Simulation summary

Formula & Symmetry & System & Theory & Remark & Result & lab value \\
\hline
orthorhombic TaW4Ru3 & Cmmm & on the lattice of TaW4Mo3 & DFT (r2SCAN) & - & average DOS within approximately ±0.2 eV of the Fermi level 1.159 states/eV per atom & - \\
monoclinic Si2CO6 & C2 & at 8 GPa & DFT (LDA) & - & maximum first-shell C–neighbour separation r_max 1.377 Å; relative change in volume ΔV/V_0 -7.843 % & - \\
2H-ZnSe & - & +0.75% biaxial strain in the (0001) plane & DFT-PBEsol & - & lattice parameter along the a axis 4.009 Å; c-axis lattice parameter 6.510 Å; calculated density 5.290 g/cm3; mean nearest-neighbour (NN) spacing 2.449 Å; shortest Zn–neighbor distance in the first coordination shell 2.449 Å; maximum first-shell Zn–neighbour separation r_max 2.451 Å & unstrained ZnSe (hexagonal, P63mc): a = 3.996, c = 6.54 Å; unstrained ZnSe (wurtzite, P63mc): density 5.266 g/cm³ \\
Rb2KInF6 & Fm-3m & - & TASK & - & calculated bandgap energy 8.34 eV & - \\
BeCl2 & P-3m1 & - & PBE+D3(BJ) & doubtful & c-axis lattice parameter 5.754 Å & - \\
tetragonal La2GaScO6 & P4/mmm & - & DFT (LDA) & - & calculated E_g^dir 2.810 eV & - \\
Zr2SSe3 & P3m1 & - & GFN1-xTB (tight binding) & doubtful: it relaxed to a cell whose proportions differ from the given one's by over 8% & average DOS within approximately ±0.2 eV of the Fermi level 0.303 states/eV per atom; shear modulus (VRH average) 15.16 GPa; Hill Young's modulus E_H 41.15 GPa; elastic stiffness constant C11 104.6 GPa; elastic stiffness constant C12 46.58 GPa; elastic stiffness constant C13 20.44 GPa & - \\
InGaAlP3 & P3m1 & - & GFN1-xTB (tight binding) & - & bulk modulus 71 GPa & - \\